r²SCAN predicts that SrF2 in Fm-3m (fluorite-type structure, in tension along [100], other stresses relaxed) has a separation of the neighboring fluorine atoms pulled apart most under tensile loading to 0% strain of 2.894 angstrom, a separation of the neighboring fluorine atoms pulled apart most under tensile loading to 1% strain of 2.923 angstrom, a separation of the neighboring fluorine atoms pulled apart most under tensile loading to 2.5% strain of 2.967 angstrom, a separation of the neighboring fluorine atoms pulled apart most under tensile loading to 5% strain of 3.039 angstrom, a separation of the neighboring fluorine atoms pulled apart most under tensile loading to 7.5% strain of 3.111 angstrom and a separation of the neighboring fluorine atoms pulled apart most under tensile loading to 10% strain of 3.184 angstrom.